{"formula": "otherwise H-passivated Si(001)-(2×1) surface", "case": "band of the Si-Cl stretch of Cl bonded to Si (the lower in wavenumber of 2 such; 2 modes per cell) at the reacting site after the step SiH2Cl2(g) → SiH2Cl* + Cl* (at the two atoms of one dimer (bare Si and bare C)), simulation cell of 2.4 nm²", "xc": "rev-vdW-DF2", "remark": "the product may have lower forms", "bond length averaged over the stretching bonds [Å]": 2.079}
{"formula": "amorphous SiO₂ slab bearing 4.1 OH per square nanometer of surface", "case": "band of the Si-O stretch of O bonded to Hf and Si (the higher in wavenumber of 2 such; one mode per cell) at the reacting site after the step O-H* + O-Hf(NEtMe)3* → (O)2Hf(NEtMe)2* + HNEtMe (earlier: Hf(NEtMe)4 binds at O-H and loses NEtMe as HNEtMe), simulation cell of 1.5 nm²", "xc": "DFT-PBEsol", "remark": "one small patch, and a learned potential made the glass; the product may have lower forms", "bond length averaged over the stretching bonds [Å]": 1.620}
{"formula": "AlN(10-10) with 1 ML NH₂ atop surface Al and 1 ML H atop surface N (one per site)", "case": "band of the antisymmetric N-H stretch of hydrogen-bonded NH2 bonded to Al (one mode per cell) at the reacting site after the step N-H* + Hf(NMe2)4 → N-Hf(NMe2)3* + HNMe2, simulation cell of 0.9 nm²", "xc": "DFT-PBEsol", "remark": "the product may have lower forms", "bond length averaged over the stretching bonds [Å]": 1.027}
{"formula": "hydroxylated (-111) face of monoclinic-phase HfO₂ with singly coordinated OH at 2.3 nm⁻², bridging OH at 2.3 nm⁻² and molecular H₂O at 2.3 nm⁻²", "case": "band of the O-H stretch of hydrogen-bonded OH2 bonded to Hf (3 modes per cell), simulation cell of 1.3 nm²", "xc": "rev-vdW-DF2", "bond length averaged over the stretching bonds [Å]": 1.025}
{"formula": "hydroxylated α-Al2O3(0001), with 15.3 bridging OH per nm²", "case": "band of the C-C stretch of CH bonded to two C (the higher in wavenumber of 2 such; one mode per cell) at the reacting site after the step O-H* + Hf(MeCp)2Me(OMe) → O-Hf(MeCp)2(OMe)* + CH4, 1.4 nm² cell", "xc": "DFT-PBEsol", "remark": "the product may have lower forms", "bond length averaged over the stretching bonds [Å]": 1.389}
{"formula": "β-Si₃N₄(0001) covered with NH₂ (6.0 nm⁻²) and NH (6.0 nm⁻²)", "case": "band of the antisymmetric Si-N stretch of NH bonded to two Si (one mode per cell) at the reacting site after the step N-H* + SiH2I2 → N-SiH2I* + HI, simulation cell of 1.5 nm²", "xc": "rev-vdW-DF2", "remark": "the product may have lower forms", "bond length averaged over the stretching bonds [Å]": 1.711}
{"formula": "TiN(111), with a full layer of O in the places of the next N", "case": "band of the symmetric Ti-O stretch of O bonded to three Ti (the highest in wavenumber of 3 such; one mode per cell), simulation cell of 0.9 nm²", "xc": "DFT-PBEsol", "remark": "an idealized termination", "bond length averaged over the stretching bonds [Å]": 1.959}
{"formula": "fully OH-covered Si-face 4H-SiC(0001) surface (one OH on each surface Si)", "case": "band of the O-H stretch of hydrogen-bonded OH bonded to Si (3 modes per cell) at the reacting site before the step O-H* + SiMe3(NMe2) → O-SiMe3* + HNMe2, simulation cell of 1.0 nm²", "xc": "DFT-PBEsol", "remark": "an idealized termination", "bond length averaged over the stretching bonds [Å]": 0.986}